First-principles data

Compound  Symmetry  Method  Result
NaCaScBr6  P-31c  r²SCAN+rVV10  electric field gradient Vzz at Br -11.9 ×10²¹ V/m²; electric field gradient asymmetry η at the bromine nucleus 0.91; unsigned quadrupole coupling constant (QCC) of Br 88.8 MHz; highest Br NQR frequency 50.2 MHz
monoclinic Fe2Al  C2/m, no. 12  DFT-r2SCAN  electric field gradient Vzz at Al -1.24 ×10²¹ V/m²; electric field gradient asymmetry η at the aluminum nucleus 0.02; unsigned quadrupole coupling constant (QCC) of Al 4.40 MHz; highest Al NQR frequency 1.32 MHz